First-principles data

Calculations on CH₃CH₂OH* + Br* → CH₃CH₂O* + HBr* over Mo(110) at an Br precoverage of 5.3 per nm² (simulation cell of 1.12 nm² in the surface plane) with r2SCAN+rVV10//rev-vdW-DF2 (remark: the same calculation in rev-vdW-DF2 missed its lab check on clean surfaces' barriers; the layer rearranges into a higher form than its reference, and a lower one may exist) yield an activation energy Ea (reference: reactants adsorbed separately) of 1.21 eV, a reverse activation barrier from the separately adsorbed products of 0.37 eV and a ΔETS relative to the clean surface (gas-phase reference for both) of 0.62 eV.
With RPBE//rev-vdW-DF2, we obtain for the reaction Pt(Cp)* + H* → Pt* + CpH* on Pt(111) (remark: the saddle is only one stage's, and another may be higher; DFT didn't follow the whole path) an activation energy Ea (reference: reactants adsorbed separately) of 1.20 eV.
With RPBE//rev-vdW-DF2, we obtain for the reaction Ru(C2H5)Cp(CO)2* + O* → Ru(C2H5)(CO)2* + cyclo[CH(O)CHCHCHCH]* on Ru(0001) precovered with 5.0 O per nm² (simulation cell of 1.59 nm² in the surface plane) (remark: the barrier may be too high, as the path starts above the reactants' lowest state; only an estimate, as no saddle converged) an activation energy Ea (reference: reactants adsorbed separately) of 2.27 eV.